First-principles data

Crystal	Symmetry	Theory	Result
CuNi2O3	C2/m	PBEsol	minimum distance from Ni to its nearest neighbors 1.977 Å; maximum first-shell bond length around nickel 2.129 Å
ordered TiGe0.25Si1.75	C2	PBEsol	electronic density of states near the Fermi level (within about 0.4 eV) 0.351 states/eV per atom